Simulation summary

compound & space group & system & method & remark & result \\
\hline
spinel CdIn$_2$O$_4$ & Fd-3m & +0.8% biaxial strain parallel to (001) & SevenNet-l3i5 (machine-learned potential) & - & strain energy 0.807 meV/atom; half-trace of the in-plane stress tensor (compression negative) 1.112 GPa \\
tetragonal Ba$_2$HgZnO$_4$ & P4/mmm & +2% biaxial strain parallel to (001) & PBE & - & strain energy 6.172 meV/atom; half-trace of the in-plane stress tensor (compression negative) 2.620 GPa \\
epsilon-TaN & P-62m & +3% biaxial strain parallel to (0001) & PET-OMAD-S (machine-learned potential) & - & strain energy 37.80 meV/atom; half-trace of the in-plane stress tensor (compression negative) 17.19 GPa \\
hexagonal Ti$_6$GaBSb & P-6 & +1% [0001] uniaxial strain & MACE-MPA-0 (machine-learned potential) & - & strain energy 0.549 meV/atom; applied uniaxial stress (σ > 0 for tension) 1.083 GPa \\
hexagonal Lu$_2$O$_3$ & - & +0.75% biaxial strain parallel to (0001) & PET-OMat-S (machine-learned potential) & - & strain energy 1.360 meV/atom; half-trace of the in-plane stress tensor (compression negative) 2.223 GPa \\
rhombohedral ordered Sn$_{0.3}$Ge$_{0.7}$ & R3m & +1.5% biaxial strain parallel to (0001) & GFN1-xTB (tight binding) & - & strain energy 3.620 meV/atom; half-trace of the in-plane stress tensor (compression negative) 1.413 GPa \\
trigonal ordered Si$_{0.5}$Ge$_{0.5}$ & P3m1 & -1% [0001] uniaxial strain & PBE & - & strain energy 1.129 meV/atom; applied uniaxial stress (σ > 0 for tension) -1.569 GPa \\
monoclinic RuRh & C2 & +1% biaxial strain parallel to (010) & r2SCAN & doubtful & strain energy 4.986 meV/atom \\
orthorhombic HfZrSi$_2$O$_8$ & C222 & +0.5% [100] uniaxial strain & PET-OMAD-S (machine-learned potential) & - & strain energy 0.150 meV/atom; applied uniaxial stress (σ > 0 for tension) 0.891 GPa \\
monoclinic PtSn$_2$Nb$_2$S$_{10}$ & Cm & +4.5% shear deformation between [001] and [010] & PET-OMAD-S+D3(BJ) (machine-learned potential) & - & strain energy 4.500 meV/atom; stress in shear 1.550 GPa \\
orthorhombic BaPbHf$_2$O$_6$ & Pmm2 & +0.8% [001] uniaxial strain & PBE & - & strain energy 0.528 meV/atom; applied uniaxial stress (σ > 0 for tension) 1.433 GPa \\
Al2AsSb & R3m & -1% biaxial strain in the (11-20) plane & PBE & - & strain energy 2.147 meV/atom; half-trace of the in-plane stress tensor (compression negative) -1.226 GPa \\
1T-SnSe2 & P-3m1 & +3% shear strain between [1-100] and [11-20] & PBE+D3(BJ) & - & strain energy 2.686 meV/atom; stress in shear 1.117 GPa \\
BaPbN2C2S2Cl2 & Pm & -2.4% uniaxial strain along [010] & WC & - & strain energy 1.107 meV/atom; applied uniaxial stress (σ > 0 for tension) -0.677 GPa \\
hexagonal ordered Ge$_{1.5}$Si$_{1.5}$N$_4$ & P-6 & +1.5% [1-100] uniaxial strain & PET-OMat-S (machine-learned potential) & - & strain energy 2.062 meV/atom; applied uniaxial stress (σ > 0 for tension) 3.870 GPa \\
NbSe$_2$ & - & free-standing 2D crystal, in-plane ε$_{xx}$ = ε$_{yy}$ = +2% & PET-MAD-S 1.6 (machine-learned potential) & - & strain energy 8.238 meV/atom; average in-plane stress (tensile positive) 1.830 N/m \\
orthorhombic InGaPAs & I2$_1$2$_1$2$_1$ & -0.5% [010] uniaxial strain & SevenNet-0 (machine-learned potential) & - & strain energy 0.108 meV/atom; applied uniaxial stress (σ > 0 for tension) -0.278 GPa \\
AuAgZn2 & Fm-3m & +2.4% biaxial strain in the (001) plane & BLYP & doubtful & strain energy -2.827 meV/atom \\
BaCaTi2O6 & P4/mmm & -2% uniaxial strain along [001] & r2SCAN+SOC & - & strain energy 4.632 meV/atom; applied uniaxial stress (σ > 0 for tension) -6.306 GPa \\
monoclinic Fe$_5$CoNi$_2$B$_8$ & Pm & +2% strain along [100], no Poisson relaxation & MACE-MPA-0 (machine-learned potential) & - & strain energy 2.944 meV/atom; applied uniaxial stress (σ > 0 for tension) 5.879 GPa \\
WNbO4 & Cmmm & +4.5% biaxial strain in the (001) plane, other dimensions held & PET-MAD-S 1.6 (machine-learned potential) & - & strain energy 84.86 meV/atom; half-trace of the in-plane stress tensor (compression negative) 24.46 GPa \\
InGaSe2 & I222 & -0.5% uniaxial strain along [010] & MACE-MPA-0 (machine-learned potential) & - & strain energy 0.081 meV/atom; applied uniaxial stress (σ > 0 for tension) -0.199 GPa \\
trigonal Ta$_2$W$_2$MoN$_5$ & P3m1 & +1.6% biaxial strain parallel to (0001) & PBEsol & - & strain energy 11.09 meV/atom; half-trace of the in-plane stress tensor (compression negative) 10.89 GPa \\
tetragonal ordered AuCl$_{0.5}$Br$_{0.5}$ & I4$_1$md & -3.6% biaxial strain parallel to (001) & PBE & - & strain energy 4.395 meV/atom; half-trace of the in-plane stress tensor (compression negative) -0.605 GPa \\
tetragonal TiTaCo$_6$ & P4/mmm & -2% [100] uniaxial strain & PET-OMat-S (machine-learned potential) & - & strain energy 2.467 meV/atom; applied uniaxial stress (σ > 0 for tension) -3.283 GPa \\
Al5P4As & Imm2 & -3% uniaxial strain along [100], other dimensions held & PET-MAD-S 1.6 (machine-learned potential) & - & strain energy 9.178 meV/atom; applied uniaxial stress (σ > 0 for tension) -4.798 GPa \\
Zr$_3$Cl$_4$F$_2$ & - & free-standing 2D crystal, uniaxial ΔL/L$_0$ = +1.5% along the in-plane direction orthogonal to a shortest lattice vector & SevenNet-l3i5 (machine-learned potential) & - & strain energy 1.308 meV/atom; uniaxial membrane stress (negative in compression) 0.924 N/m \\
orthorhombic Ga$_2$AlN$_3$ & Immm & +1% [001] uniaxial strain & CHGNet 0.3.0 (machine-learned potential) & - & strain energy 0.540 meV/atom; applied uniaxial stress (σ > 0 for tension) 2.026 GPa \\
hexagonal Hf$_2$Mo$_2$CN$_3$ & P-6m2 & +3% [11-20] uniaxial strain & PET-MAD-S 1.6 (machine-learned potential) & - & strain energy 11.24 meV/atom; applied uniaxial stress (σ > 0 for tension) 10.69 GPa \\
monoclinic Cd$_3$Zn$_3$STe$_5$ & Cm & -1.5% biaxial strain parallel to (001) & Stillinger-Weber (force field) & - & strain energy 3.840 meV/atom; half-trace of the in-plane stress tensor (compression negative) -1.408 GPa \\
trigonal Cd$_3$HgS$_3$Se & P3m1 & +2.4% shear deformation between [1-100] and [11-20] & Stillinger-Weber (force field) & - & strain energy 1.628 meV/atom; stress in shear 0.838 GPa \\
Li6O2ClBr & P4/mmm & +2.4% uniaxial strain along [001] & PBE & - & strain energy 1.275 meV/atom; applied uniaxial stress (σ > 0 for tension) 1.527 GPa \\